DFT results

Mo4GaGeC2 (P-6m2) by r2SCAN meta-GGA => modulus of the germanium nuclear quadrupole coupling e²Qq/h 69.1 MHz, Ge NQR frequency ν_NQR (highest line) 11.5 MHz, zz component of the C electric-field-gradient tensor in its principal axis system 0.26 ×10²¹ V/m², carbon electric field gradient (EFG) asymmetry parameter 0.00
Hf4Rh7Ge6 (Im-3m) by r2SCAN meta-GGA => modulus of the germanium nuclear quadrupole coupling e²Qq/h 11.3 MHz, Ge NQR frequency ν_NQR (highest line) 1.89 MHz